First-principles data

Q: What does r2SCAN give for an Y3Ge5 contact on c-BN (110)?
A: The interfacial energy σ is 2.30 J/m2.